Computed values

| Formula | Symmetry | Method | Longitudinal acoustic velocity (polycrystalline average) [km s⁻¹] | Shear sound speed (polycrystalline) [km s⁻¹] | Debye temperature derived from elastic moduli [K] |
|---|---|---|---|---|---|
| YPb3 | Pm-3m | LDA | 2.695 | 1.129 | 127.6 |